Calculated properties

amorphous Si53Al47 oxynitride with 25% N was studied in r²SCAN+rVV10 (remark: a learned potential made the glass), where its material density equals 2.822 g cm⁻³, its Young's modulus E equals 141.499 GPa, its avg. CN of cations equals 4.174, its mean nearest-neighbour bond distance equals 1.744 angstrom and its formation energy per atom equals -2.528 eV per atom.
Sn7Te62S31 glass was studied in r²SCAN+rVV10 (remark: a learned potential made the glass), where its material density equals 4.96 g cm⁻³.